triclinic AlIn5NP5 [P1], O_N center, 1 in 4; N12 (remark: doubtful: it includes the strain energy of another functional's geometry); substitution energy: -2.74 eV
monoclinic K3BAs2 [C2/c], S_As center, 1 in 8; PET-OMat-S (machine-learned potential); substitution energy: -0.89 eV
orthorhombic Ti5Ge (010) [Cmmm], 19.1 Å film; r2SCAN meta-GGA; density of states within about 0.2 eV of the Fermi level: 1.326 states/eV per atom
tetragonal MoV (100) [P4/nmm], 12.2 Å film; r2SCAN meta-GGA (remark: doubtful: the cells may differ in a second way, such as a distortion that only some of them made, so their differences needn't come from the stated change); density of states within about 0.2 eV of the Fermi level: 0.894 states/eV per atom
Ti2Ag [I4/mmm]; HSE06 hybrid DFT; density of states within about 0.4 eV of the Fermi level: 0.452 states/eV per atom
hexagonal ZnIr3 (11-20) [P-6m2], 4.1 Å film; GGA-PBEsol; mean distance to the nearest neighbour: 2.512 Å; distance between the film's outermost nuclei: 2.795 Å; shortest distance between two atoms: 2.461 Å
cubic InCsBr3 (110) [Fm-3m], 16.1 Å film; PET-OMat-S (machine-learned potential); surface energy: 0.08 J/m2
tetragonal CoCaSb2 [P4/nmm]; PET-OMat-S (machine-learned potential); shear modulus (Hill average): 17.12 GPa; Young's modulus (Hill average): 46.17 GPa; elastic constant C11: 111.1 GPa; elastic constant C12: 48.78 GPa; elastic constant C13: 25.95 GPa; elastic constant C33: 62.31 GPa